DFT results

Within GGA-PBEsol, tetragonal magnesium indium aluminum telluride MgInAlTe4 (I-4) is found to have an elastic-constant Debye temperature TD of 171.3 K.

monoclinic scandium indium yttrium nitride Sc2InYN4 (P2/m) was studied in DFT-LDA, where its elastic-constant Debye temperature TD equals 675.6 K.

Within GGA-PBEsol, HfTiNbGe (P4mm) is found to have an elastic-constant Debye temperature TD of 306.2 K.

rhombohedral titanium niobium carbide TiNbC2 (R3m) was studied in GGA-PBEsol, where its elastic-constant Debye temperature TD equals 746.0 K.

tetragonal BSi2P (I-42d) was studied in GGA-PBEsol, where its elastic-constant Debye temperature TD equals 794.2 K.

Within GGA-PBEsol, rhombohedral cesium potassium sulfide CsKS (R-3m) is found to have an elastic-constant Debye temperature TD of 160.1 K.

triclinic Na2CdZn3AlGaO8 (P1) was studied in GGA-PBEsol, where its elastic-constant Debye temperature TD equals 394.7 K.

Cu2CaGeS4 (I-42m) was studied in GGA-PBEsol, where its elastic-constant Debye temperature TD equals 249.8 K.

Within GGA-PBEsol, tetragonal Mo-Cu-Al compound MoCu2Al (P4/mmm) is found to have an elastic-constant Debye temperature TD of 461.0 K.

Within GGA-PBEsol, monoclinic Mg2Sn2Se3Te (Cm) is found to have an elastic-constant Debye temperature TD of 253.5 K.

Within GGA-PBEsol, orthorhombic In3PAs2 (Imm2) is found to have an elastic-constant Debye temperature TD of 253.2 K.

monoclinic CdZn3S3Te (Cm) was studied in GGA-PBEsol, where its elastic-constant Debye temperature TD equals 262.8 K.

Within DFT-LDA, orthorhombic calcium mercury fluoride Ca2HgF6 (Immm) is found to have an elastic-constant Debye temperature TD of 376.3 K.

Within GGA-PBEsol, KRhSe2 (R-3m) is found to have an elastic-constant Debye temperature TD of 275.6 K.

trigonal strontium zinc oxide SrZnO2 (P3_121) was studied in vdW-DF-cx, where its elastic-constant Debye temperature TD equals 305.7 K.

orthorhombic Ba-Pd-Bi compound BaPdBi2 (Cmcm) was studied in HSE, where its elastic-constant Debye temperature TD equals 153.9 K.

Within GGA-PBEsol, tetragonal SrGeP2 (I-42d) is found to have an elastic-constant Debye temperature TD of 232.7 K.

monoclinic SnSi4C3Ge2 (Cm) was studied in PET-OMAD-S (machine-learned potential), where its elastic-constant Debye temperature TD equals 553.7 K.

Within r²SCAN, rhombohedral Sn5Ge2Si3 (R3m) is found to have an elastic-constant Debye temperature TD of 274.1 K.

Within GGA-PBEsol, orthorhombic Ag2CdGeS2Te2 (Fmm2) is found to have an elastic-constant Debye temperature TD of 178.0 K.

Within GGA-PBEsol, orthorhombic tantalum tungsten vanadium carbide Ta2WVC4 (Pmm2) is found to have an elastic-constant Debye temperature TD of 548.8 K.

LuIn2AuO6 (P-1) was studied in GGA-PBEsol, where its elastic-constant Debye temperature TD equals 338.8 K.

CsBaSrO6I (R3) was studied in r²SCAN, where its elastic-constant Debye temperature TD equals 268.7 K.

Within HSE, orthorhombic Rh-In compound RhIn2 (Cmc2_1) is found to have an elastic-constant Debye temperature TD of 243.6 K.

Within GGA-PBEsol, orthorhombic potassium calcium tantalum oxide KCa2TaO5 (Immm) is found to have an elastic-constant Debye temperature TD of 478.1 K.

BaPdH6 (R-3m) was studied in GGA-PBEsol, where its elastic-constant Debye temperature TD equals 301.1 K.

Within HSE, ZrIn2Ga (I4/mmm) is found to have an elastic-constant Debye temperature TD of 344.9 K.

Within r²SCAN, trigonal Ba-Ca-Bi compound BaCa2Bi2 (P-3m1) is found to have an elastic-constant Debye temperature TD of 175.1 K.

Within GGA-PBEsol, tetragonal Pd-Ag compound Pd8Ag (I4/mmm) is found to have an elastic-constant Debye temperature TD of 297.9 K.

Within GGA-PBEsol, orthorhombic Ru-Al compound Ru3Al5 (Amm2) is found to have an elastic-constant Debye temperature TD of 489.4 K.

orthorhombic potassium silver chloride K3AgCl4 (Cmmm) was studied in GGA-PBEsol, where its elastic-constant Debye temperature TD equals 188.2 K.

trigonal Ni-Pt-Sn compound NiPtSn2 (P-3m1) was studied in HSE, where its elastic-constant Debye temperature TD equals 271.5 K.